First-principles data

Formula	Space group	Case	Theory	Remark	Result
CBr<sub>2</sub>Se<sub>4</sub>	Pna2<sub>1</sub>	-	HSE06+D3	-	maximum first-shell C–neighbour separation r<sub>max</sub> 1.849 Å
C11H12FIN4O3	P1	at 2 GPa	r2SCAN+D3(BJ)	-	maximum first-shell C–neighbour separation r<sub>max</sub> 1.429 Å; volume change -10.33 %
C<sub>8</sub>H<sub>10</sub>N<sub>2</sub>O<sub>6</sub>	P1	-	HSE06+D3	-	maximum first-shell C–neighbour separation r<sub>max</sub> 1.320 Å
C<sub>6</sub>H<sub>6</sub>N<sub>2</sub>O<sub>2</sub>Te	P-1	pressurized to 1 GPa	r2SCAN+D3(BJ)	-	maximum first-shell C–neighbour separation r<sub>max</sub> 1.461 Å; volume change -6.886 %
C<sub>7</sub>H<sub>6</sub>N<sub>4</sub>S	P-1	pressurized to 1.5 GPa	r2SCAN+D3(BJ)	-	maximum first-shell C–neighbour separation r<sub>max</sub> 1.480 Å; volume change -9.173 %
C<sub>12</sub>H<sub>4</sub>P<sub>2</sub>Se<sub>2</sub>	P-1	-	HSE06+D3	-	maximum first-shell C–neighbour separation r<sub>max</sub> 1.543 Å
CO2	Pbcn	at 1 GPa	HSE06+D3	-	maximum first-shell C–neighbour separation r<sub>max</sub> 1.161 Å; volume change -9.150 %
C<sub>26</sub>H<sub>16</sub>O<sub>2</sub>	P2<sub>1</sub>/c	+2% (010) biaxial strain	r2SCAN+D3(BJ)	-	maximum first-shell C–neighbour separation r<sub>max</sub> 1.446 Å
C<sub>8</sub>H<sub>12</sub>	C2/c	pressurized to 2 GPa	r2SCAN+D3(BJ)	-	maximum first-shell C–neighbour separation r<sub>max</sub> 1.528 Å; volume change -12.30 %
C<sub>3</sub>Si<sub>7</sub>	Cm	+2.4% (001) biaxial strain	r2SCAN	-	maximum first-shell C–neighbour separation r<sub>max</sub> 2.052 Å; perpendicular strain ε<sub>⊥</sub> along the (001) normal -1.244 %
C8H12N4	P-1	-	HSE06+D3	-	maximum first-shell C–neighbour separation r<sub>max</sub> 1.528 Å
C<sub>28</sub>H<sub>30</sub>O<sub>2</sub>S<sub>2</sub>	P-1	pressurized to 2 GPa	r2SCAN+D3(BJ)	-	maximum first-shell C–neighbour separation r<sub>max</sub> 1.497 Å; volume change -10.89 %
HfZr5C3N3	Cm	-1.2% biaxial strain in the (001) plane	r2SCAN	-	maximum first-shell C–neighbour separation r<sub>max</sub> 2.348 Å; perpendicular strain ε<sub>⊥</sub> along the (001) normal 0.843 %
post-aragonite CaCO<sub>3</sub>	-	-	r2SCAN	-	maximum first-shell C–neighbour separation r<sub>max</sub> 1.302 Å
C<sub>38</sub>H<sub>22</sub>	P2<sub>1</sub>/c	pressurized to 1 GPa	r2SCAN+D3(BJ)	-	maximum first-shell C–neighbour separation r<sub>max</sub> 1.430 Å; volume change -6.945 %
C32H16B2Co2O8	P-1	+3.6% uniaxial strain along [100], other dimensions held	rVV10	doubtful: the result may have an error that comes from the set-up or the analysis	maximum first-shell C–neighbour separation r<sub>max</sub> 1.549 Å